Calculated properties

With r2SCAN+rVV10, we obtain for a surface Ti atom (bonded to 5 N, and to C of the adsorbate; 0.1 Å below the adsorbate-free surface's top heavy atom) beside intact adsorbed (benzene)(1,3-cyclohexadiene)ruthenium on clean TiN(100) surface (at a coverage of 0.86/nm²) (remark: partly dissociated, with a bond stretched by over 18%) a min. Ti-N bond distance of 2.05 Å, a maximum Ti–N bond length of 2.14 Å and a r(Ti_surf–C_ads) of 2.56 Å.